Calculated properties

PET-OMAD-S (machine-learned potential) predicts that an ultrathin sheet of ordered WTe0.75S1.25 has an energy of mixing from WTe2 and WS2 as such sheets of -30.59 meV/atom.
PBE gives an ultrathin sheet of ordered WTe1.5S0.5 an energy of mixing from WTe2 and WS2 as such sheets of 12.19 meV/atom.
HSEsol gives a sheet of W3Te2S4 (remark: doubtful: it includes the strain energy of another functional's geometry) an energy of mixing from WTe2 and WS2 as such sheets of 10.72 meV/atom.
Stillinger-Weber (force field) predicts that a sheet of W3TeS5 (remark: doubtful: the cell and its end members may not have kept one structure) has an energy of mixing from WTe2 and WS2 as such sheets of 30.39 meV/atom.